{"compound": "CdPt₅", "space_group": "No. 123", "method": "r2SCAN", "density ρ [g/cm3]": 19.01, "crystal binding energy relative to isolated atoms [eV/atom]": 5.03, "D(EF) [per eV per atom]": 0.989}
{"compound": "B2 TiOs", "space_group": "Pm-3m", "method": "r2SCAN", "density ρ [g/cm3]": 13.52, "energy relative to the most stable decomposition products [meV atom⁻¹]": -275, "crystal binding energy relative to isolated atoms [eV/atom]": 7.21, "D(EF) [per eV per atom]": 0.16}
{"compound": "lithium tetrathiophosphate", "space_group": "No. 121", "method": "r2SCAN", "density ρ [g/cm3]": 1.91, "energy relative to the most stable decomposition products [meV atom⁻¹]": 10, "crystal binding energy relative to isolated atoms [eV/atom]": 3.55}
{"compound": "As₃₂Be₁₆ReSn₁₅", "space_group": "No. 81", "method": "r2SCANh", "density ρ [g/cm3]": 5.31, "energy relative to the most stable decomposition products [meV atom⁻¹]": 37}
{"compound": "LaMgNi₂Si₂", "space_group": "No. 164", "method": "r2SCAN", "density ρ [g/cm3]": 5.50, "energy relative to the most stable decomposition products [meV atom⁻¹]": 28, "crystal binding energy relative to isolated atoms [eV/atom]": 4.68, "D(EF) [per eV per atom]": 0.62}
{"compound": "calcium diazide", "space_group": "No. 70", "method": "r2SCAN", "density ρ [g/cm3]": 2.24, "energy relative to the most stable decomposition products [meV atom⁻¹]": 86, "crystal binding energy relative to isolated atoms [eV/atom]": 4.60, "measured": "density = 2.2 g/cm³"}
{"compound": "Nb₁₄S₅", "space_group": "No. 62", "method": "r2SCAN+rVV10", "density ρ [g/cm3]": 7.82, "energy relative to the most stable decomposition products [meV atom⁻¹]": -11, "crystal binding energy relative to isolated atoms [eV/atom]": 6.48, "D(EF) [per eV per atom]": 0.50}
{"compound": "silver metaborate", "space_group": "No. 9", "method": "r2SCAN", "density ρ [g/cm3]": 4.38, "energy relative to the most stable decomposition products [meV atom⁻¹]": 63, "crystal binding energy relative to isolated atoms [eV/atom]": 5.31}
{"compound": "Mg₃MoO₆", "space_group": "No. 146", "method": "r2SCAN", "density ρ [g/cm3]": 4.22, "energy relative to the most stable decomposition products [meV atom⁻¹]": 43, "crystal binding energy relative to isolated atoms [eV/atom]": 5.42}
{"compound": "calcium hexafluoroplatinate(IV)", "space_group": "No. 148", "method": "r2SCAN", "density ρ [g/cm3]": 4.95, "energy relative to the most stable decomposition products [meV atom⁻¹]": -96, "crystal binding energy relative to isolated atoms [eV/atom]": 4.22, "measured": "density = 4.86 g/cm³ (LiSbF6 type, powder)"}
{"compound": "PbTb₂Te₄", "space_group": "No. 10", "method": "r2SCAN+rVV10", "density ρ [g/cm3]": 6.91, "energy relative to the most stable decomposition products [meV atom⁻¹]": 35}
{"compound": "AgIn₃P₂Te₂", "space_group": "No. 115", "method": "r2SCAN", "density ρ [g/cm3]": 5.39, "energy relative to the most stable decomposition products [meV atom⁻¹]": 26, "crystal binding energy relative to isolated atoms [eV/atom]": 3.02}